1. Mo<sub>0.75</sub>W<sub>0.25</sub>Se<sub>2</sub>/HfNI van der Waals heterostructure: r²SCAN+rVV10 with HSE06 band edges (remark: this method failed a lab check: barrier for holes) ΔE<sub>v</sub> (HfNI relative to Mo<sub>0.75</sub>W<sub>0.25</sub>Se<sub>2</sub>) 0.282 eV
2. KBr(110)/Na<sub>5</sub>NpO<sub>6</sub>(010) interface: r²SCAN+rVV10 with HSE06 band edges ΔE<sub>v</sub> (KBr relative to Na<sub>5</sub>NpO<sub>6</sub>) -0.469 eV, ΔE<sub>c</sub> (KBr relative to Na<sub>5</sub>NpO<sub>6</sub>) 2.11 eV
3. Pt(111)/In<sub>4</sub>Sn<sub>3</sub>O<sub>12</sub>(001) junction: r²SCAN+rVV10 shortest interatomic distance across the interface 2.04 Å, interface dipole potential -0.0987 eV
4. MoSe2 on GeSe: r²SCAN+rVV10 with HSE06 band edges ΔE<sub>c</sub> (MoSe<sub>2</sub> relative to GeSe) -0.602 eV
5. InGaN<sub>2</sub>(100) [wurtzite (11-20)]/Si(110) junction: r²SCAN+rVV10 W<sub>sep</sub> 2.48 J/m², shortest interatomic distance across the interface 1.74 Å, interface dipole potential -1.05 eV
6. Ia-3 Gd2O3(110) on P-43m Cu3VS4(110): r²SCAN+rVV10 with HSE06 band edges (remark: 4f levels left out) ΔE<sub>v</sub> (Gd<sub>2</sub>O<sub>3</sub> relative to Cu<sub>3</sub>VS<sub>4</sub>) -1.83 eV, ΔE<sub>c</sub> (Gd<sub>2</sub>O<sub>3</sub> relative to Cu<sub>3</sub>VS<sub>4</sub>) 1.56 eV
7. AuIr on amorphous Al2O3: DFT-r2SCAN (remark: a learned potential made the glass; this method failed a lab check: effective work function on HfO₂) effective work function (EWF) 4.97 eV
8. Fm-3m LaS(100) on P63/mmc Ti2InN(10-10): r²SCAN+rVV10 W<sub>sep</sub> 0.655 J/m², shortest interatomic distance across the interface 2.81 Å, interfacial contact potential -1.90 eV